According to PBEsol, trigonal Ca2MgO3 [P-3m1, no. 164] has a lowest optical phonon at the zone centre (negative if imaginary) of 162.4 cm⁻¹. At the r2SCAN level, monoclinic PtNi3Ge4 [Pm, no. 6] shows a volume of 14.1 Å³ per atom.